We ran r2SCAN on an extra Ge atom in amorphous In2O3 (charge +4, mean over cells) (remark: a learned potential made the glass) and found that its Bader charge of Ge (at the transition state of migration) is 2.38 e, its net spin moment (at the transition state of migration) is 0.0 μB, its distance from Ge to its nearest atom (at the transition state of migration) is 1.75 Å and its strain energy of the glass (at the transition state of migration) is 7.96 eV.

We ran r²SCAN on r²SCAN+rVV10 geometries on a surface Ge atom (bonded to 3 Ge, and to C of the adsorbate; 0.5 Å below the adsorbate-free surface's top heavy atom) beside intact adsorbed RuCp2 on Ge(100)-p(2×2) (clean, buckled dimers) (coverage 0.78 per nm²) (remark: partly dissociated, with a bond stretched by over 18%) and found that its Bader charge of Ge (ground state) is 0.37 e and its Bader charge of Ge (with the core hole, counting its charge) is 0.06 e.